When the (110) surface of LiAg2Cd (Fm-3m) (4.6 Å thick film) is calculated with GGA-PBEsol, the surface energy per unit area is 0.8 J/m2.
We ran rev-vdW-DF2 on the (100) surface of K3PtO2 (P42/mnm) (12.5 Å film) and found that its DOS near E_F (about ±0.2 eV) is 1.462 states/eV per atom.
When the (110) surface of CsCl-type AuMg (18.4 Å thick film) is calculated with optB86b-vdW, the DOS near E_F (about ±0.2 eV) is 0.318 states/eV per atom.
When a neutral Hf vacancy (site 3 of 4) in Hf4ZrN5 (Cm) (30-atom cell) is calculated with r²SCAN, the DOS near E_F (about ±0.4 eV) is 0.275 states/eV per atom.
When In3GaAs4 (Pm) is calculated with GGA-PBEsol, the density is 5.535 g/cc, the mean nearest-neighbor separation is 2.553 Å, the lattice parameter a is 10.07 Å, the lattice parameter b is 4.214 Å, the length of lattice vector c is 10.10 Å and the β (conventional cell) is 93.03 °.
When carbon incorporated on the nitrogen sublattice (C_N) (site 5 of 6) in GaAl5N6 (P3m1) (sublattice concentration 1/24) is calculated with GGA-PBEsol, the lattice parameter a is 3.109 Å, the length of lattice vector c is 15.31 Å, the doped-site bond distance d_avg, averaged over the 4 nearest neighbours is 1.948 Å and the relative change in volume per atom is 0.514 %.
We ran HSE06@PBE on a neutral Te vacancy in Zn3SSeTe (P3m1) (24-atom cell) and found that its calculated widest band gap in the vicinity of the Fermi level is 1.549 eV and its calculated energy of the lowest unoccupied state relative to the highest occupied state is 1.549 eV.
We ran LDA on the neutral gallium self-interstitial (Ga_i) in GaAlP2 (P-4m2) (32 atoms per supercell, pure elements as reference) (remark: doubtful: it includes the strain energy of another functional's geometry) and found that its formation energy is 3.3 eV.
We ran LDA on the neutral gallium self-interstitial (Ga_i) in AuGaTe2 (P3m1) (simulation box of 36 atoms) and found that its maximum atomic displacement in the host lattice is 0.203 Å.
When a two-dimensional crystal of BiSbSeTe2 (C2/m) (2 monolayers) is calculated with HSE06@PBE, the conduction band minimum below the vacuum level is 4.3 eV.
When a neutral C vacancy (next to 4 Hf and 2 Zr) in Hf5ZrC6 (C2/m) (24-atom cell) is calculated with optB88-vdW, the DOS near E_F (about ±0.4 eV) is 0.206 states/eV per atom.
We ran PBEsol+SOC on a thin film exposing the (111) face of PdCd3 (roughly 7 Å in thickness, outermost Cd sites occupied by Al) (remark: doubtful) and found that its DOS near E_F (about ±0.2 eV) is 0.457 states/eV per atom.
We ran GGA-PBEsol on the (11-20) surface of PdNi (R-3m) (5.3 Å thick film) and found that its mean nearest-neighbor separation is 2.462 Å, its separation of the film's two opposite outermost atomic planes is 4.080 Å and its closest atom–atom distance is 2.414 Å.
When a sheet of As2Si3O9 (P63/m) (2 layers) is calculated with PBE+D3(BJ), the conduction band minimum below the vacuum level is 1.5 eV.
We ran optB88-vdW on germanium incorporated on the phosphorus sublattice (Ge_P) (site 3 of 6) in TaNbP2 (Imm2) (8.33% Ge-doped) and found that its calculated energy of the lowest unoccupied state relative to the highest occupied state is 0.000 eV.
When the (10-11) surface of ilmenite-type ZnSnO3 (R-3) (8.8 Å thick film) is calculated with GGA-PBE, the conduction band minimum below the vacuum level is 5.6 eV.